Al(CH$_3$)$_2$/CoAl(110) adsorption system (Al/Co-terminated, 6.6 CH$_3$/nm² preadsorbed), 0.91 nm² cell by rev-vdW-DF2 (remark: the layer rearranges into a higher form than its reference, and a lower one may exist; an adsorbed state may be short-lived) -> shortest Al-Co distance (adsorbate Al, surface Co) 2.51 Å, d$_{min}$(Al_ads-Al_surf) 2.89 Å, Al-C bond length of the adsorbed species 2.00 Å, C-H bond length of the adsorbed species 1.10 Å